Calculated properties

## H/Si(100)-(2×1) with H-Si-Si-H dimers, etch step (*Si)2(*SiH)SiF + HF(g) → (*Si)2SiF2 + *SiH2 (HF breaking the Si-Si dimer bond; doped with As; As in place of a subsurface Si, two bonds from the site), 1.18 nm² surface cell
r2SCAN+rVV10 results
remark: a state is metallic, and so sensitive to the k-mesh
change in the cell's outward dipole (at the transition state, from the surface before the step): 0.09 e Å
Hirshfeld charge of the reacting F atom (at the transition state): -0.09 e
Hirshfeld charge of the reacting H atom (at the transition state): 0.10 e

## α-cristobalite SiO2(101) with 4.9 single silanols per nm², etch step (*O)3SiF + HCl(g) + NH3(g) → (*O)2SiClF + *OH + NH3(g) (HCl breaking the Si-O back bond, with NH3 as the proton's relay), 1.63 nm² cell
r2SCAN+rVV10 results
change in the cell's outward dipole (after the step, with any gaseous product gone, from the surface before the step): -0.02 e Å